The reaction N-H* + SiH3(NiPr2) → N-SiH3* + HNiPr2 (first ligand exchange) on NH2- and H-passivated Si(100)-2×1 with one of each per dimer, lined up on opposite sides of the dimer row (1.18 nm² surface cell) was studied in HSE06-D3(BJ)//r2SCAN+rVV10 (remark: its k-points omit Γ, so the gap may be too wide), where its calculated gap of the thin slab with its surface states (before the step) equals 1.96 eV, its highest occupied level of the slab (before the step, relative to vacuum) equals -4.82 eV, its lowest unoccupied level of the slab (before the step, relative to vacuum) equals -2.85 eV, its calculated gap of the thin slab with its surface states (after the step, with any gaseous product gone) equals 1.97 eV, its highest occupied level of the slab (after the step, with any gaseous product gone, relative to vacuum) equals -4.91 eV and its lowest unoccupied level of the slab (after the step, with any gaseous product gone, relative to vacuum) equals -2.94 eV.

The etch step (*CH2)SiF(CH3)2 + HF(g) + NH3(g) → *CH3 + NH3(g) + SiF2(CH3)2(g) (HF breaking the last Si-C back bond, with NH3 as the proton's relay) on α-cristobalite SiO2(101) at a single-silanol coverage of 4.9 groups/nm² (1.63 nm² supercell) was studied in r2SCAN+rVV10, where its calculated gap of the thin slab with its surface states (before the step) equals 6.52 eV and its calculated gap of the thin slab with its surface states (after the step, with any gaseous product gone) equals 6.63 eV.